Simulation summary

r2SCAN+D4 run on Li3MoCl6 in R3m finished: maximum on-site magnetic moment = 1.74 μB, magnetisation μ0M = 0.00 T, magnetic energy difference ΔE = E_other − EFM (lowest-energy other order) = -145 meV per magnetic atom
r2SCAN run on BaPd2GeAs in I4/mmm finished: ΔEf = -0.8 eV atom⁻¹
r2SCAN run on K2AgAs in Cmcm finished: modulus of rigidity = 12 GPa, tensile modulus = 31 GPa
r2SCAN run on NpTi2O6 in C2/m, monoclinic finished: volume = 12 Å³/atom